DFT results

Task: estimate the LC-ωPBE-D3(BJ)/SMD//B3LYP-D4 result for the reaction CH3C(O)OOH + GeH4 → CH3COOH + GeH3(OH) in aqueous solution (in pure water, 1 M undissociated molecules, continuum solvation only) (remark: checked against only a few measurements).
Answer: ΔrG(25 °C) -361.1 kJ mol⁻¹

Task: estimate the LC-ωPBE-D3(BJ)/SMD//B3LYP-D4 result for the reaction H2O + SiH(SiH3)2(SiH2OH) → SiH2(OH)2 + SiH2(SiH3)2 in aqueous solution (in pure water, 1 M undissociated molecules, continuum solvation only) (remark: checked against only a few measurements).
Answer: ΔrG(25 °C) -94.2 kJ mol⁻¹

Q: What does PBE0-D3(BJ)/SMD//B3LYP-D4 give for the reaction HF + SiF2(NH2)2 → NH3 + SiF3(NH2) in aqueous solution (in pure water, 1 M undissociated molecules, continuum solvation only) (remark: checked against only a few measurements; the continuum hydrates HF too weakly)?
A: The ΔrG(25 °C) is -60.2 kJ mol⁻¹.

Q: What does ωB97M-V/SMD//B3LYP-D4 give for the aqueous reaction H2O + H10OSi5 (SMILES O[SiH]1[SiH2][SiH2][SiH2][SiH2]1) → SiH(OH)2(SiH2SiH2SiH2SiH3) (in pure water, 1 M undissociated molecules, continuum solvation only) (remark: checked against only a few measurements)?
A: The ΔrG(25 °C) is -90.4 kJ mol⁻¹ and the ΔE_rxn (electronic) is -114.3 kJ mol⁻¹.